Simulation summary

* trigonal Rb<sub>5</sub>Ag<sub>42</sub> in #147: r2SCAN+rVV10 magnetic moment per atom 0.00 Bohr magnetons per atom
* cubic MgVO<sub>2</sub> in #227: r2SCAN+U magnetic moment per atom 0.00 Bohr magnetons per atom
* tetragonal NdAuTe in #129: r2SCAN+rVV10 (remark: 4f moments left out) magnetic moment per atom 0.00 Bohr magnetons per atom
* orthorhombic Mn<sub>2</sub>FeGa<sub>2</sub>Al in #25: r²SCAN magnetic moment per atom 0.00 Bohr magnetons per atom
* ScZr2Pd2 in I4/mmm: PBEsol magnetic moment per atom 0.00 Bohr magnetons per atom
* orthorhombic Ir<sub>2</sub>Ga<sub>2</sub>Si in #60: r²SCAN magnetic moment per atom 0.00 Bohr magnetons per atom
* Mg3Tl2Sn3As8 in P-42m: r2SCAN+rVV10 magnetic moment per atom 0.00 Bohr magnetons per atom
* tetragonal Sr<sub>3</sub>AlO<sub>4</sub>F in #129: r2SCAN+rVV10 magnetic moment per atom 0.00 Bohr magnetons per atom
* tetragonal Ta<sub>4</sub>S in #129: optB88-vdW magnetic moment per atom 0.00 Bohr magnetons per atom
* tetragonal RbCeSnSe<sub>4</sub> in #125: r²SCAN (remark: the magnetic order is undecided) magnetic moment per atom 0.14 Bohr magnetons per atom
* orthorhombic Ti<sub>2</sub>Os<sub>3</sub>Si in #65: r²SCAN magnetic moment per atom 0.00 Bohr magnetons per atom
* orthorhombic La<sub>2</sub>ThScNi<sub>3</sub>Cu in #25: r²SCAN magnetic moment per atom 0.00 Bohr magnetons per atom
* monoclinic Nb<sub>2</sub>Mo<sub>4</sub>C<sub>5</sub> in #12: r²SCAN magnetic moment per atom 0.00 Bohr magnetons per atom
* LiCuZn2Ga2Si6S6 in C2/m: r2SCAN+rVV10 magnetic moment per atom 0.00 Bohr magnetons per atom
* Rb3NbO4 in Pnma: r²SCAN magnetic moment per atom 0.00 Bohr magnetons per atom
* monoclinic NaLaO(SO<sub>4</sub>) in #14: r²SCAN magnetic moment per atom 0.00 Bohr magnetons per atom
* YMnBi2 in P63/mmc: r²SCAN magnetic moment per atom 0.97 Bohr magnetons per atom
* Sr3SnNb8O24 in P-1: r²SCAN magnetic moment per atom 0.00 Bohr magnetons per atom
* monoclinic Ra<sub>2</sub>Hf<sub>6</sub>N<sub>9</sub> in #14: r²SCAN magnetic moment per atom 0.00 Bohr magnetons per atom
* monoclinic Mg<sub>4</sub>MnTaN<sub>6</sub> in #5: r²SCAN magnetic moment per atom 0.18 Bohr magnetons per atom
* trigonal In<sub>8</sub>W<sub>7</sub>Se<sub>15</sub>S<sub>7</sub> in #143: r²SCAN magnetic moment per atom 0.00 Bohr magnetons per atom
* monoclinic NaNd<sub>2</sub>FeO<sub>6</sub> in #4: r2SCAN+U (remark: 4f moments left out) magnetic moment per atom 0.00 Bohr magnetons per atom
* triclinic GdBiV<sub>5</sub>O<sub>14</sub>(PO<sub>4</sub>) in #1: r²SCAN (remark: the magnetic order is undecided) magnetic moment per atom 0.27 Bohr magnetons per atom
* tetragonal Nd<sub>2</sub>Ni<sub>2</sub>In in #127: r²SCAN (remark: 4f moments left out) magnetic moment per atom 0.00 Bohr magnetons per atom
* monoclinic NbXeF<sub>7</sub> in #14: r2SCAN+rVV10 magnetic moment per atom 0.00 Bohr magnetons per atom
* Mn3Al4 in Immm: r²SCAN (remark: the magnetic order is undecided) magnetic moment per atom 0.00 Bohr magnetons per atom
* Ti2CoAl2Si in Cmcm: r²SCAN magnetic moment per atom 0.42 Bohr magnetons per atom
* orthorhombic Nd<sub>2</sub>Ni<sub>2</sub>Sn in #71: r²SCAN (remark: 4f moments left out) magnetic moment per atom 0.00 Bohr magnetons per atom
* tetragonal BeB<sub>2</sub>O<sub>4</sub> in #82: HSE06 magnetic moment per atom 0.00 Bohr magnetons per atom
* cubic Sr<sub>3</sub>PbAl<sub>2</sub>Sb<sub>2</sub>O<sub>12</sub> in #224: r²SCAN magnetic moment per atom 0.00 Bohr magnetons per atom
* Nb3Cu2Tl2 in P2/m: r²SCAN magnetic moment per atom 0.00 Bohr magnetons per atom
* tetragonal Ba<sub>2</sub>Ru<sub>2</sub>Cu<sub>4</sub>P<sub>5</sub> in #123: r²SCAN magnetic moment per atom 0.00 Bohr magnetons per atom